{"compound": "cadmium zirconate (CdZrO₃)", "space_group": "R32, rhombohedral", "method": "DFT (PBEsol)", "one-third of the trace of the high-frequency dielectric tensor": 5.047, "directionally averaged long-wavelength refractive index": 2.247, "double refraction (ne − no)": -0.065}
{"compound": "carbon (C)", "space_group": "Fd3̄m, cubic", "system": "(110) slab, H-capped slab of thickness 3.8 Å", "method": "HSE06@PBE", "valence band maximum below the vacuum level [eV]": 4.48}